r2SCAN predicts that BaTa2O6 (P4/mmm) has a formation enthalpy of -3.23 eV/atom. r2SCAN gives rhombohedral TiBiS$_2$ (R-3m) a width of the energy window where the principal components of Re ε differ in sign of 0.00 eV, a chroma of 2, a perceptual lightness L* of 72, a redness (a*) of -2, a b* (yellowness/blueness) of 0.00 and a lowest plasma energy E$_p$ over electric-field directions of 4.10 eV. r2SCAN gives cubic Al$_2$NiMg (Fm-3m) a mean atomic volume of 14.2 A^3/atom. r2SCAN predicts that trigonal AuThGe (P3m1) has a formation enthalpy of -0.82 eV/atom. r2SCAN predicts that Tm6UO12 (R-3) has a mean atomic volume of 13.4 A^3/atom. HSE06 gives trigonal Sc$_3$C$_2$Cl (P-3m1) a calculated band gap of 1.22 eV. PBEsol predicts that monoclinic Bi$_2$Ag$_2$CaSr (P2$_1$/m) has a crystallographic density D$_x$ of 7.74 g/cm3 and a Fermi-level density of states of 0.04 per eV per atom. In experiments on PbI2 (P-3m1), the band gap is 2.32 eV (hexagonal, 298 K). rev-vdW-DF2 predicts that 2H-PbI2 (P-3m1) has a calculated band gap of 2.12 eV.